First-principles data

At the optB86b-vdW level, SrAl2Si2 in P-3m1 shows an average volume per atom of 22.5 A^3/atom.
At the optB88-vdW level, C15 TiCo2 (+1.5% uniaxial strain along [001]) shows a N(E_F) of 1.448 states/eV per atom.
According to GFN1-xTB (tight binding), AlB5N6 in Amm2 (remark: doubtful: it relaxed to a cell whose proportions differ from the given one's by over 8%) has a theoretical band gap of 1.02 eV.
At the MACE-MPA-0 (machine-learned potential) level, Ga2Al2NSb3 in P-4m2 (remark: doubtful: it relaxed to a cell whose proportions differ from the given one's by over 8%) shows a softest optical mode frequency at q = 0 (negative if unstable) of 45.69 1/cm.
According to WC, Sc5InN6 in C2/m has an average volume per atom of 11.5 A^3/atom.
At the r²SCAN level, Al6N5P in P3m1 (+2% biaxial strain in the (0001) plane) shows an average volume per atom of 12.0 A^3/atom.
At the PET-OMat-S (machine-learned potential) level, LaPdSb2 in P4/nmm shows an average volume per atom of 26.0 A^3/atom.
According to WC, NaLiBi2O6 in R3 (remark: doubtful) has a direction-averaged hole mass m_h (harmonic mean) of 4.934 m_e.